Calculated properties

Within RPBE//rev-vdW-DF2, dissociation of adsorbed O2 into 2 adsorbed O atoms on Ir(111) at a Cl precoverage of 7.8 nm⁻² (simulation cell of 1.03 nm² in the surface plane) (remark: not checked against measurements; the layer rearranges into a higher form than its reference, and a lower one may exist; the search may have missed a lower arrangement of the layer) is found to have a surface reaction energy ΔE, each adsorbate in its own cell of -0.89 eV.
Within HSE, the Al_Si-Si_N associate in beta-Si3N4 in P6_3/m (N site in a shell of 3 Si, mean radius 1.74 Å, charge states 0 and -1 with net moments of 0 μB and 1 μB respectively, the 0 state being metastable) (remark: one charge is never the lowest (negative U); the pair isn't bound at some charges; such energies were too low in their lab check) is found to have an Eem^vert (e⁻ capture, initial q = 0) of 1.27 eV, a vertical optical ionization energy, electron to the conduction band, initial charge state -1 of 3.92 eV, a classical (Franck-Condon) emission energy for radiative hole capture at charge -1 of 1.85 eV and an E_opt (vertical), hole photoionization to the valence band from charge 0 of 4.50 eV.